Computed values

rhombohedral Li3MnF7 (space group R3m, rhombohedral); r2SCAN+U; crystallographic density D_x 2.53 g/cm^3; E_hull (compound itself excluded from the hull) 80 meV per atom
monoclinic HgPtSe3 (space group C2/m, monoclinic); r2SCAN+rVV10; crystallographic density D_x 9.03 g/cm^3; E_hull (compound itself excluded from the hull) 52 meV per atom; E_coh per atom 3.31 eV per atom
monoclinic Y2MnCo2Ni (space group C2/m, monoclinic); DFT (r2SCAN); crystallographic density D_x 7.02 g/cm^3; E_coh per atom 4.43 eV per atom; N(E_F) 0.52 per eV per atom
monoclinic Si2BON3 (space group P21/m, monoclinic); DFT (r2SCAN); crystallographic density D_x 2.83 g/cm^3; E_hull (compound itself excluded from the hull) 183 meV per atom; E_coh per atom 6.19 eV per atom
monoclinic LiAg2VO4 (space group Pc, monoclinic); r2SCAN+rVV10; crystallographic density D_x 5.42 g/cm^3; E_hull (compound itself excluded from the hull) 16 meV per atom; E_coh per atom 4.73 eV per atom
AgRhRuBr6 (space group Fdd2); r2SCAN+rVV10; crystallographic density D_x 5.81 g/cm^3; E_hull (compound itself excluded from the hull) 71 meV per atom; E_coh per atom 3.13 eV per atom
Ta5Ni2Ge3 (space group P21/m); DFT (r2SCAN); crystallographic density D_x 13.31 g/cm^3; E_hull (compound itself excluded from the hull) 85 meV per atom; E_coh per atom 6.41 eV per atom; N(E_F) 0.51 per eV per atom
SbCH2Cl3 (space group P21/m); r2SCAN+D4; crystallographic density D_x 2.82 g/cm^3; E_hull (compound itself excluded from the hull) 214 meV per atom
rhombohedral BiNiF6 (space group R-3, rhombohedral); r2SCAN+U; crystallographic density D_x 5.52 g/cm^3; E_hull (compound itself excluded from the hull) 34 meV per atom; N(E_F) 0.18 per eV per atom
Cu3Mn2O6 (space group C2/m); DFT (r2SCAN); crystallographic density D_x 4.87 g/cm^3; E_coh per atom 4.58 eV per atom
monoclinic Li4Mo3O11 (space group C2, monoclinic); DFT (r2SCAN); crystallographic density D_x 2.70 g/cm^3; E_hull (compound itself excluded from the hull) 43 meV per atom; E_coh per atom 5.25 eV per atom
monoclinic AgFeCrF7 (space group Cc, monoclinic); r2SCAN+U; crystallographic density D_x 4.52 g/cm^3; E_hull (compound itself excluded from the hull) 12 meV per atom
hexagonal La5Bi3Br (space group P63/mcm, hexagonal); DFT (r2SCAN); crystallographic density D_x 8.11 g/cm^3; E_hull (compound itself excluded from the hull) -41 meV per atom; E_coh per atom 4.37 eV per atom; N(E_F) 0.63 per eV per atom
tetragonal CdInAlTe4 (space group I-4, tetragonal); DFT (r2SCAN); crystallographic density D_x 5.26 g/cm^3; E_hull (compound itself excluded from the hull) -2 meV per atom; E_coh per atom 2.86 eV per atom
cubic BHS (space group P213, cubic); DFT (r2SCAN); crystallographic density D_x 2.21 g/cm^3; E_hull (compound itself excluded from the hull) -31 meV per atom; E_coh per atom 4.15 eV per atom
tetragonal Tl2HgGeTe4 (space group I-42m, tetragonal); r2SCAN+rVV10; crystallographic density D_x 7.84 g/cm^3; E_coh per atom 2.68 eV per atom
α-Li3AlH6; DFT (r2SCAN); crystallographic density D_x 1.03 g/cm^3; E_coh per atom 2.57 eV per atom; vs experiment: density 1.02 g/cm³
orthorhombic Na2SrAl4Si4O16 (space group Iba2, orthorhombic); DFT (r2SCAN); crystallographic density D_x 2.91 g/cm^3; E_hull (compound itself excluded from the hull) -13 meV per atom; E_coh per atom 6.18 eV per atom; vs experiment: density 2.943 g/cm³ (stronalsite, minor Ba present, X-ray cell)
monoclinic Li2BaZnAs2 (space group C2/m, monoclinic), spin-unpolarized; DFT (PBE); crystallographic density D_x 4.64 g/cm^3; E_coh per atom 2.81 eV per atom
tetragonal CaYAlO4 (space group P4/nmm, tetragonal); DFT (r2SCAN); crystallographic density D_x 4.63 g/cm^3; E_hull (compound itself excluded from the hull) 11 meV per atom; E_coh per atom 6.53 eV per atom
rhombohedral LuSF (space group R-3m, rhombohedral); DFT (PBE); crystallographic density D_x 6.68 g/cm^3; E_hull (compound itself excluded from the hull) 28 meV per atom; E_coh per atom 5.69 eV per atom; vs experiment: LuSF (hexagonal β, P63/mmc): density 6.73 g/cm³ (X-ray density)
Y3Tl (space group Pm-3m); DFT (r2SCAN); crystallographic density D_x 6.76 g/cm^3; E_hull (compound itself excluded from the hull) 65 meV per atom; E_coh per atom 3.86 eV per atom; N(E_F) 0.68 per eV per atom
tetragonal Pa2Rh2Sn (space group P4/mbm, tetragonal); DFT (r2SCAN); crystallographic density D_x 12.42 g/cm^3; E_coh per atom 6.23 eV per atom; N(E_F) 0.695 per eV per atom
LaOsIrB2 (space group Fdd2); DFT (r2SCAN); crystallographic density D_x 11.73 g/cm^3; E_hull (compound itself excluded from the hull) -39 meV per atom; E_coh per atom 7.03 eV per atom; N(E_F) 0.23 per eV per atom
hexagonal LiNbO2 (space group P63/mmc, hexagonal); DFT (r2SCAN); crystallographic density D_x 5.62 g/cm^3; E_hull (compound itself excluded from the hull) 57 meV per atom; E_coh per atom 5.97 eV per atom
AgBiSn2Se4 (space group R-3m); r2SCAN+rVV10; crystallographic density D_x 6.98 g/cm^3; E_coh per atom 3.30 eV per atom; N(E_F) 0.005 per eV per atom
monoclinic (H3O)Li2(HF)2(HF2)F2 (space group P21/c, monoclinic); r2SCAN+rVV10; crystallographic density D_x 2.17 g/cm^3; E_hull (compound itself excluded from the hull) 13 meV per atom; E_coh per atom 3.69 eV per atom
Mn2TiRuO6 (space group P-1); r2SCAN+U; crystallographic density D_x 5.41 g/cm^3; N(E_F) 0.071 per eV per atom
SrCa2SnS4 (space group P2/m); DFT (PBEsol); crystallographic density D_x 3.59 g/cm^3
V3Ga2 (space group P4/mbm); DFT (PBE); crystallographic density D_x 6.79 g/cm^3; E_hull (compound itself excluded from the hull) 84 meV per atom; E_coh per atom 4.40 eV per atom; N(E_F) 0.52 per eV per atom
Cs2TeI6 (space group Fm-3m); DFT (r2SCAN); crystallographic density D_x 4.55 g/cm^3; E_hull (compound itself excluded from the hull) -83 meV per atom; E_coh per atom 2.19 eV per atom; vs experiment: density 4.7 g/cm³ (cubic)
tetragonal Rb2TlNbSe4 (space group I-42m, tetragonal); r2SCAN+rVV10; crystallographic density D_x 4.92 g/cm^3; E_hull (compound itself excluded from the hull) 20 meV per atom; E_coh per atom 3.80 eV per atom